DFT results

crystal; case; theory; remark; ¹⁷O quadrupole coupling constant (C_Q) [MHz]
amorphous InGaZnO4 of low density (5.24 g/cm³); O atom (bonded to 1 In, 1 Ga and 1 Zn at 1.82 to 2.06 Å), defect-free, quenched sample 1; HSE06 on r2SCAN geometries; "such values missed their lab check; a learned potential made the glass"; 5.63